compound, symmetry, case, functional, energy relative to the unstrained structure [meV/atom], uniaxial stress (tension positive) [GPa]
YIn2GaO6, R3, "+2% uniaxial strain along [1-100], other dimensions held", DFT-PBE, 3.957, 4.893